{"compound": "methylated amorphous SiO2 (a model of SiOCH), with 2.8 Si-CH3 and 1.4 OH per nm²", "system": "H2 adsorbed on a full inhibitor layer of HCOOH (bound by HCOOH + OH* → CHO2* + H2O; 1.4 per nm²), 1.45 nm² cell", "method": "ωB97M-V//r2SCAN+rVV10", "remark": "r2SCAN+rVV10 missed its lab check on layers' densities and losses; one patch of a glass that a learned potential made; the slab may have a lower form", "adsorption energy of the intact molecule, negative when bound [eV]": -0.10}
{"compound": "bare Cu(111) surface", "system": "tricarbonyl(trimethylenemethane)ruthenium adsorbed on a full inhibitor layer of CF3COOH (bound by CF3COOH → C2O2F3* + ½ H2; 6.1 per nm²), less one molecule per cell,, surface cell area 1.48 nm²", "method": "rev-vdW-DF2//r2SCAN+rVV10", "remark": "not checked against measurements", "adsorption energy of the intact molecule, negative when bound [eV]": -0.53}
{"compound": "amorphous Al2O3 with 7.2 OH per nm²", "system": "MoOCl4 adsorbed on a full inhibitor layer of acetylacetone (enol) (bound by Hacac + OH* → C5H7O2* + H2O; 3.6 per nm²), less one molecule per cell,, 1.11 nm² cell", "method": "optB88-vdW//r2SCAN+rVV10", "remark": "not checked against measurements; a better pose may have been missed; one patch of a glass that a learned potential made; the slab has a lower form", "adsorption energy of the intact molecule, negative when bound [eV]": -0.93}
{"compound": "bare Ru(0001) surface", "system": "HfCl4 adsorbed on a full inhibitor layer of HCOOH (bound by HCOOH → CHO2* + ½ H2; 7.6 per nm²), surface cell area 1.57 nm²", "method": "rev-vdW-DF2//r2SCAN+rVV10", "remark": "not checked against measurements", "adsorption energy of the intact molecule, negative when bound [eV]": -0.71}
{"compound": "clean TiN (100) facet", "system": "MoF6 adsorbed on a full inhibitor layer of bis(dimethylamino)dimethylsilane (bound by SiMe2(NMe2)2 → SiC4H12N* + C2H6N*; 1.1 per nm²), surface cell area 1.78 nm²", "method": "r2SCAN+rVV10", "remark": "not checked against measurements; its electronic state is in doubt", "adsorption energy of the intact molecule, negative when bound [eV]": -5.52}
{"compound": "amorphous Si3N4 with 4.3 NH2 and 4.3 NH per nm²", "system": "W(CO)6 adsorbed, 1.16 nm² cell", "method": "HSE06-D3(BJ)//r2SCAN+rVV10", "remark": "not checked against measurements; one patch of a glass that a learned potential made; the slab has a lower form", "adsorption energy of the intact molecule, negative when bound [eV]": -0.72}
{"compound": "bare W(110) surface", "system": "H2O adsorbed on a full inhibitor layer of benzaldehyde (bound by benzaldehyde → C7H5O* + ½ H2; 2.0 per nm²), surface cell area 1.48 nm²", "method": "r2SCAN+rVV10", "remark": "this method missed its lab check on layers' densities and losses; includes a rearrangement of the surface", "adsorption energy of the intact molecule, negative when bound [eV]": -0.55}
{"compound": "bare amorphous HfO2 substrate", "system": "tetrakis(dimethylamido)hafnium adsorbed, surface cell area 1.19 nm²", "method": "optB88-vdW//r2SCAN+rVV10", "remark": "not checked against measurements; one patch of a glass that a learned potential made; the adsorbed molecule has a nearly broken bond", "adsorption energy of the intact molecule, negative when bound [eV]": -3.69}
{"compound": "amorphous TiO2 surface bearing 4.1 OH groups per nm²", "system": "MoO2Cl2 adsorbed on a full inhibitor layer of acetylacetone (enol) (bound by Hacac + OH* → C5H7O2* + H2O; 2.0 per nm²), less one molecule per cell,, surface cell area 1.46 nm²", "method": "optB88-vdW//r2SCAN+rVV10", "remark": "not checked against measurements; a better pose may have been missed; one patch of a glass that a learned potential made", "adsorption energy of the intact molecule, negative when bound [eV]": -1.07}
{"compound": "bare Mo(110) surface", "system": "Mo(CO)6 adsorbed on a full inhibitor layer of trimethoxy(propyl)silane (bound by Si(nPr)(OMe)3 → SiC5H13O2* + CH2O* + ½ H2; 2.0 per nm²), less one molecule per cell,, surface cell area 1.54 nm²", "method": "rev-vdW-DF2//r2SCAN+rVV10", "remark": "not checked against measurements; the adsorbed molecule has taken so much charge that it has all but reacted; the inhibitors move aside, over an unknown barrier", "adsorption energy of the intact molecule, negative when bound [eV]": -4.97}
{"compound": "model ruthenium native oxide, disordered RuO2 on Ru(0001), OH density 3.8 per nm²", "system": "tetrakis(dimethylamido)hafnium adsorbed on a full inhibitor layer of aniline (bound by aniline + OH* → C6H6N* + H2O; 3.8 per nm²), less one molecule per cell,, surface cell area 1.57 nm²", "method": "rev-vdW-DF2//r2SCAN+rVV10", "remark": "not checked against measurements; its electronic state is in doubt; one patch of a glass that a learned potential made", "adsorption energy of the intact molecule, negative when bound [eV]": -0.82}
{"compound": "clean NiAl (110) facet", "system": "tetrakis(dimethylamido)hafnium adsorbed on a full inhibitor layer of aniline (bound by aniline → C6H6N* + ½ H2; 4.3 per nm²), surface cell area 0.92 nm²", "method": "r2SCAN+rVV10", "remark": "not checked against measurements", "adsorption energy of the intact molecule, negative when bound [eV]": -0.77}